Within rev-vdW-DF2, hexafluoroacetylacetone (enol) adsorbed on bare Ir(111) (coverage 0.98 per nm², intact) is found to have a shortest bond from adsorbate C to surface Ir of 2.14 Å.